Within transition-state theory on r²SCAN+rVV10 (no better than guessing on published processes), the initial uptake of tricarbonyl(2,3-dimethylbutadiene)ruthenium with no inhibitor on bare Ru(0001) versus hydroxylated hexagonal La2O3(0001), with 10.0 OH per nm² (precursor at 10 Pa) (remark: this method missed its lab check on sticking probabilities; first steps on ideal surfaces, not a film's selectivity; the limits are for a further step that takes 1 s or no time; the slab has a lower form; this approach missed its lab check on selectivity; uptake on Ru(0001) may be too high) is found to have a minimum log10 ratio of the uptake rate on Ru(0001) to that on La2O3 at 150 °C of 4.0, a minimum log10 ratio of the uptake rate on Ru(0001) to that on La2O3 at 250 °C of 4.5, a minimum log10 ratio of the uptake rate on Ru(0001) to that on La2O3 at 350 °C of 4.8, an upper limit of log10(R_Ru(0001)/R_La2O3) for uptake at 150 °C of 5.7, an upper limit of log10(R_Ru(0001)/R_La2O3) for uptake at 250 °C of 8.6 and an upper limit of log10(R_Ru(0001)/R_La2O3) for uptake at 350 °C of 10.5.